Computed values

GaB4P5 in #8, biaxial ε_∥ = +2.4%, (001) plane by GGA-PBE → calculated band gap 0.49 eV
ordered Sc0.5Ga0.5N in #166 by PW91 → calculated E_g^dir 2.680 eV
ordered Ta0.5Nb0.5N in #156 by SevenNet-0 (machine-learned potential) → formation enthalpy -0.79 eV per atom
MnCoNi6 intermetallic in #123 by GGA-PBEsol → formation enthalpy -0.03 eV per atom
SiGe in R-3m, +2% biaxial strain in the (0001) plane, other dimensions held by GGA-PBE → calculated E_g^dir 0.150 eV
ScCdInO4 (scandium cadmium indium oxide) in #160, biaxial ε_∥ = -1%, (11-20) plane by GGA-PBE (remark: doubtful) → directionally averaged hole effective mass (harmonic mean) 1.661 m0
fluorite-type CoSi2 in Fm-3m, -1.6% biaxial strain in the (001) plane by GGA-PBEsol → mean density of states in a window of roughly ±0.2 eV centred on E_F 0.336 states/eV per atom, avg. Fermi velocity v_F 7.490 10⁵ m/s, strain-induced change in total energy 4.126 meV per atom, mean biaxial stress (tension positive) -3.392 GPa
FeCo3 intermetallic in #123 by r2SCAN meta-GGA → average volume per atom 11.1 A^3/atom
YLaAl2O6 (yttrium lanthanum aluminum oxide) in #164, cell parameters taken from YLuAl2O6 by GGA-PBE → average nearest-neighbor distance 1.919 Å, average La-site bond length (6 nearest neighbors) 2.319 Å
In2PN in P-4m2 by GGA-PBE → lowest q = 0 optical phonon frequency ν_opt (minus sign if imaginary) 84.68 cm⁻¹
Cd3S2Se in P3m1 by HSEsol → calculated band gap 1.72 eV
Zr3N (zirconium nitride) in #167, biaxial ε_∥ = -0.75%, (0001) plane by PBE+rVV10L (remark: doubtful: it includes the strain energy of another functional's geometry) → strain-induced change in total energy 4.837 meV per atom
Pb3S2Se in #164 by GGA-PBE (remark: doubtful) → conduction-band effective mass 0.14 m0
Ni3Fe intermetallic in #166, under an applied pressure of 12 GPa by r2SCAN meta-GGA → net spin moment 1.18 μB/atom; vs measured: Fe0.25Ni0.75 (Pm-3m) at ambient pressure: saturation moment per atom 1.22 μB (single crystal, 300 K, atomically ordered, volume magnetization)
NaCrSe2 (sodium chromium selenide) in #166, uniaxially strained by +1.5% along [1-100] by GGA-PBEsol → c 20.12 Å, mass per unit volume 4.765 g/cm^3, average nearest-neighbor distance 2.637 Å, smallest first-neighbour distance of chromium 2.531 Å, longest center-to-vertex distance in the Cr coordination polyhedron 2.545 Å, mean transverse normal strain -0.403 %; vs measured: unstrained NaCrSe2 (rhombohedral, R-3m): a = 3.729, c = 20.48 Å
PtSnS3Se in #46 by GGA-PBEsol → average volume per atom 22.6 A^3/atom